Task: estimate the r²SCAN+rVV10 result for a surface Ru atom (bonded to 9 Ru, and to F of the adsorbate; 1.2 Å below the adsorbate-free surface's top heavy atom; one of 2 alike) beside reacted XeF2 (split into Xe (on Ru) and 2 × F (on Ru)) on Ru(0001)-(2×2) with 0.25 ML of O in hcp sites (adsorption density 0.99 nm⁻²) (remark: other products may be lower).
Answer: minimum bond distance r_min(Ru–Ru) 2.57 Å, length of the longest ruthenium–ruthenium bond 2.72 Å and Ru–F bond length to the adsorbate 1.92 Å